{"compound": "Sr7Pd2Ag2", "space_group": "Imm2", "method": "DFT (r2SCAN)", "plasma energy ħω_p [eV]": 2.63, "rms band velocity at the Fermi level [×10⁵ m/s]": 4.08, "figure of merit ρ0λ [×10⁻¹⁶ Ω m²]": 30.6, "ωp,min [eV]": 2.49, "max. plasma freq. [eV]": 2.71, "resistivity–mean free path product along the best axis [×10⁻¹⁶ Ω m²]": 27.7}
{"compound": "Cs3Ag2Br7", "space_group": "I4/mmm", "method": "r2SCAN+rVV10", "plasma energy ħω_p [eV]": 2.30, "rms band velocity at the Fermi level [×10⁵ m/s]": 6.01, "figure of merit ρ0λ [×10⁻¹⁶ Ω m²]": 56.2, "ωp,min [eV]": 0.24, "max. plasma freq. [eV]": 2.82, "resistivity–mean free path product along the best axis [×10⁻¹⁶ Ω m²]": 37.6}
{"compound": "Fe2NiPt", "space_group": "Pmmm", "method": "DFT (r2SCAN)", "plasma energy ħω_p [eV]": 6.34, "rms band velocity at the Fermi level [×10⁵ m/s]": 5.69, "figure of merit ρ0λ [×10⁻¹⁶ Ω m²]": 8.44, "ωp,min [eV]": 6.19, "max. plasma freq. [eV]": 6.42, "resistivity–mean free path product along the best axis [×10⁻¹⁶ Ω m²]": 7.77}
{"compound": "SrAuGa3", "space_group": "Cmcm", "method": "DFT (r2SCAN)", "plasma energy ħω_p [eV]": 5.46, "rms band velocity at the Fermi level [×10⁵ m/s]": 8.87, "figure of merit ρ0λ [×10⁻¹⁶ Ω m²]": 15.5, "ωp,min [eV]": 5.00, "max. plasma freq. [eV]": 6.14, "resistivity–mean free path product along the best axis [×10⁻¹⁶ Ω m²]": 12.9}
{"compound": "Pd6Al5", "space_group": "Immm", "method": "DFT (r2SCAN)", "plasma energy ħω_p [eV]": 5.65, "rms band velocity at the Fermi level [×10⁵ m/s]": 7.45, "figure of merit ρ0λ [×10⁻¹⁶ Ω m²]": 12.5, "ωp,min [eV]": 5.16, "max. plasma freq. [eV]": 6.27, "resistivity–mean free path product along the best axis [×10⁻¹⁶ Ω m²]": 10.5}
{"compound": "Sc2GeN", "space_group": "R-3m", "method": "DFT (r2SCAN)", "plasma energy ħω_p [eV]": 4.03, "rms band velocity at the Fermi level [×10⁵ m/s]": 6.06, "figure of merit ρ0λ [×10⁻¹⁶ Ω m²]": 19.6, "ωp,min [eV]": 2.18, "max. plasma freq. [eV]": 4.69, "resistivity–mean free path product along the best axis [×10⁻¹⁶ Ω m²]": 15.0}
{"compound": "Ti4C3Sb", "space_group": "P63/mmc", "method": "DFT (r2SCAN)", "plasma energy ħω_p [eV]": 4.13, "rms band velocity at the Fermi level [×10⁵ m/s]": 5.46, "figure of merit ρ0λ [×10⁻¹⁶ Ω m²]": 17.5, "ωp,min [eV]": 2.59, "max. plasma freq. [eV]": 4.71, "resistivity–mean free path product along the best axis [×10⁻¹⁶ Ω m²]": 13.9}
{"compound": "VFeNiGa", "space_group": "I-4m2", "method": "DFT (r2SCAN)", "plasma energy ħω_p [eV]": 3.23, "rms band velocity at the Fermi level [×10⁵ m/s]": 2.75, "figure of merit ρ0λ [×10⁻¹⁶ Ω m²]": 13.4, "ωp,min [eV]": 3.15, "max. plasma freq. [eV]": 3.40, "resistivity–mean free path product along the best axis [×10⁻¹⁶ Ω m²]": 12.0}
{"compound": "Ba2Au4SnSb3", "space_group": "P-4m2", "method": "r2SCAN+rVV10", "plasma energy ħω_p [eV]": 3.38, "rms band velocity at the Fermi level [×10⁵ m/s]": 6.05, "figure of merit ρ0λ [×10⁻¹⁶ Ω m²]": 28.5, "ωp,min [eV]": 2.49, "max. plasma freq. [eV]": 3.74, "resistivity–mean free path product along the best axis [×10⁻¹⁶ Ω m²]": 23.3}
{"compound": "Y7Ni2Se2", "space_group": "Imm2", "method": "DFT (r2SCAN)", "plasma energy ħω_p [eV]": 1.93, "rms band velocity at the Fermi level [×10⁵ m/s]": 2.30, "figure of merit ρ0λ [×10⁻¹⁶ Ω m²]": 33.3, "ωp,min [eV]": 1.01, "max. plasma freq. [eV]": 2.99, "resistivity–mean free path product along the best axis [×10⁻¹⁶ Ω m²]": 14.9}
{"compound": "Sc3VRu4", "space_group": "P4/mmm", "method": "DFT (r2SCAN)", "plasma energy ħω_p [eV]": 5.37, "rms band velocity at the Fermi level [×10⁵ m/s]": 6.62, "figure of merit ρ0λ [×10⁻¹⁶ Ω m²]": 12.0, "ωp,min [eV]": 3.99, "max. plasma freq. [eV]": 5.95, "resistivity–mean free path product along the best axis [×10⁻¹⁶ Ω m²]": 9.71}
{"compound": "YMgFe", "space_group": "C2/m", "method": "DFT (r2SCAN)", "plasma energy ħω_p [eV]": 3.18, "rms band velocity at the Fermi level [×10⁵ m/s]": 3.55, "figure of merit ρ0λ [×10⁻¹⁶ Ω m²]": 19.8, "ωp,min [eV]": 2.79, "max. plasma freq. [eV]": 3.70, "resistivity–mean free path product along the best axis [×10⁻¹⁶ Ω m²]": 15.4}
{"compound": "Rb5UO5", "space_group": "C2/m", "method": "r2SCAN+U", "plasma energy ħω_p [eV]": 1.44, "rms band velocity at the Fermi level [×10⁵ m/s]": 4.35, "figure of merit ρ0λ [×10⁻¹⁶ Ω m²]": 106, "ωp,min [eV]": 0.06, "max. plasma freq. [eV]": 2.08, "resistivity–mean free path product along the best axis [×10⁻¹⁶ Ω m²]": 53.0}
{"compound": "Ta2V3Mo", "space_group": "R-3m", "method": "DFT (r2SCAN)", "plasma energy ħω_p [eV]": 3.29, "rms band velocity at the Fermi level [×10⁵ m/s]": 4.66, "figure of merit ρ0λ [×10⁻¹⁶ Ω m²]": 23.4, "ωp,min [eV]": 3.05, "max. plasma freq. [eV]": 3.71, "resistivity–mean free path product along the best axis [×10⁻¹⁶ Ω m²]": 19.6}
{"compound": "LaMg4Ni2", "space_group": "P42/mnm", "method": "DFT (r2SCAN)", "plasma energy ħω_p [eV]": 3.37, "rms band velocity at the Fermi level [×10⁵ m/s]": 4.22, "figure of merit ρ0λ [×10⁻¹⁶ Ω m²]": 19.4, "ωp,min [eV]": 2.99, "max. plasma freq. [eV]": 4.02, "resistivity–mean free path product along the best axis [×10⁻¹⁶ Ω m²]": 14.0}
{"compound": "Y8GeP3S4", "space_group": "R-3m", "method": "DFT (r2SCAN)", "plasma energy ħω_p [eV]": 4.55, "rms band velocity at the Fermi level [×10⁵ m/s]": 8.26, "figure of merit ρ0λ [×10⁻¹⁶ Ω m²]": 19.8, "ωp,min [eV]": 4.46, "max. plasma freq. [eV]": 4.59, "resistivity–mean free path product along the best axis [×10⁻¹⁶ Ω m²]": 19.6}
{"compound": "SrTaIr2Al", "space_group": "I-4m2", "method": "DFT (r2SCAN)", "plasma energy ħω_p [eV]": 3.27, "rms band velocity at the Fermi level [×10⁵ m/s]": 3.49, "figure of merit ρ0λ [×10⁻¹⁶ Ω m²]": 17.0, "ωp,min [eV]": 3.20, "max. plasma freq. [eV]": 3.31, "resistivity–mean free path product along the best axis [×10⁻¹⁶ Ω m²]": 16.5}
{"compound": "Nb15W", "space_group": "Cmmm", "method": "DFT (r2SCAN)", "plasma energy ħω_p [eV]": 7.10, "rms band velocity at the Fermi level [×10⁵ m/s]": 5.17, "figure of merit ρ0λ [×10⁻¹⁶ Ω m²]": 5.45, "ωp,min [eV]": 6.49, "max. plasma freq. [eV]": 8.04, "resistivity–mean free path product along the best axis [×10⁻¹⁶ Ω m²]": 4.28}
{"compound": "Fe4Ni4Rh5", "space_group": "I4/m", "method": "DFT (r2SCAN)", "plasma energy ħω_p [eV]": 3.61, "rms band velocity at the Fermi level [×10⁵ m/s]": 3.26, "figure of merit ρ0λ [×10⁻¹⁶ Ω m²]": 15.1, "ωp,min [eV]": 3.34, "max. plasma freq. [eV]": 4.09, "resistivity–mean free path product along the best axis [×10⁻¹⁶ Ω m²]": 11.0}
{"compound": "TaVSe4", "space_group": "C2/m", "method": "r2SCAN+rVV10", "plasma energy ħω_p [eV]": 1.11, "rms band velocity at the Fermi level [×10⁵ m/s]": 2.41, "figure of merit ρ0λ [×10⁻¹⁶ Ω m²]": 109, "ωp,min [eV]": 0.49, "max. plasma freq. [eV]": 1.34, "resistivity–mean free path product along the best axis [×10⁻¹⁶ Ω m²]": 74.4}
{"compound": "ordered In0.5Ga0.5", "space_group": "Pmmm", "method": "DFT (r2SCAN)", "plasma energy ħω_p [eV]": 10.85, "rms band velocity at the Fermi level [×10⁵ m/s]": 15.9, "figure of merit ρ0λ [×10⁻¹⁶ Ω m²]": 6.93, "ωp,min [eV]": 10.75, "max. plasma freq. [eV]": 10.89, "resistivity–mean free path product along the best axis [×10⁻¹⁶ Ω m²]": 6.82}
{"compound": "CaPd4Sn12", "space_group": "Im-3", "method": "DFT (r2SCAN)", "plasma energy ħω_p [eV]": 3.19, "rms band velocity at the Fermi level [×10⁵ m/s]": 4.50, "figure of merit ρ0λ [×10⁻¹⁶ Ω m²]": 24.3}
{"compound": "SrPdSb3", "space_group": "Pbcm", "method": "r2SCAN+rVV10", "plasma energy ħω_p [eV]": 3.83, "rms band velocity at the Fermi level [×10⁵ m/s]": 5.79, "figure of merit ρ0λ [×10⁻¹⁶ Ω m²]": 22.7, "ωp,min [eV]": 1.25, "max. plasma freq. [eV]": 5.22, "resistivity–mean free path product along the best axis [×10⁻¹⁶ Ω m²]": 14.2}
{"compound": "Ba2CaPdO6", "space_group": "Fm-3m", "method": "DFT (r2SCAN)", "plasma energy ħω_p [eV]": 1.34, "rms band velocity at the Fermi level [×10⁵ m/s]": 1.15, "figure of merit ρ0λ [×10⁻¹⁶ Ω m²]": 33.7, "current spin polarization [%]": -100}